First-principles data

| compound | functional | remark | formation energy when neutral (W-rich, with Zn from hcp Zn) [eV] | formation energy when neutral (Se-rich, with Zn from hcp Zn) [eV] |
|---|---|---|---|---|
| substitutional Zn on the Se site in freestanding 2H-WSe₂ monolayer | rev-vdW-DF2 | a lower bound, as the guest's own compounds aren't counted; not checked against measurements | 2.72 | 3.46 |